MgIn2HfO6 in R3 by r2SCAN => dNN(Hf–O) 2.04 Å, dNN(Mg–O) 2.07 Å, dNN(In–O) 2.11 Å
YAlGe2 in I4/mmm by r2SCAN => dNN(Al–Ge) 2.60 Å, closest Ge–Ge contact distance 2.82 Å, dNN(Y–Ge) 2.97 Å
GdMgAg2 in Fm-3m by r2SCAN => dNN(Gd–Ag) 3.04 Å, dNN(Mg–Ag) 3.04 Å
Rb2BaNb2O7 in C2/m by r2SCAN => dNN(Nb–O) 1.84 Å, dNN(Ba–O) 2.84 Å, dNN(Rb–O) 2.85 Å